| Formula | Symmetry | System | Theory | Remark | Electron effective mass [m_e] |
|---|---|---|---|---|---|
| vanadyl arsenate (VAsO₅) | P-1 | +3% biaxial strain in the (001) plane, other dimensions held | DFT-LDA | doubtful | 4.41 |
| Pb₂LaTaO₆ | C2/m | on the lattice of Ba2LaTaO6 | DFT (PBE) | - | 0.37 |
| W₃MoSSe₇ | P3m1 | +1% biaxial strain in the (0001) plane | GFN1-xTB (tight binding) | - | 0.69 |
| HfTi2SiO8 | Pmm2 | - | DFT (PBE) | - | 0.80 |